First-principles data

GGA-PBEsol gives orthorhombic nickel monoboride (NiB) (Cmcm) (external pressure of 6 GPa) a longest Ni–X distance (X = first-shell neighbor) of 2.134 Å and a relative change in volume ΔV/V0 of -2.013 %.